formula  space group  system  functional  remark  result
monoclinic hafnia  P21/c  C at the O position paired with Si at the Hf position (CO–SiHf), O site in a shell of 4 Hf, mean radius 2.20 Å, charge states 0 and -1 with net moments of 0 μB and 1 μB respectively  HISS  it has rearranged away from the named sites; one charge is never the lowest (negative U)  offset ΔQ of the potential energy curve minima for charge states 0 and -1 4.52 amu^½ Å; largest single-atom relaxation between charge states 0 and -1 0.69 angstrom
In-Ga-O in the amorphous phase (In:Ga at. ratio 1:2)  -  O atom (bonded to 1 In and 2 Ga; 2.96 Å from the defect) at an O vacancy holding two H (charge +2; as one H on metal and a hydroxyl; the missing O was bonded to 2 In and 1 Ga; nearest metals Ga at 1.9 Å, In at 2.7 Å, Ga at 3.0 Å, Ga at 3.2 Å and In at 3.4 Å)  r²SCAN  such values missed their lab check; a learned potential made the glass  ¹⁷O C_Q 5.66 MHz; η_Q 0.17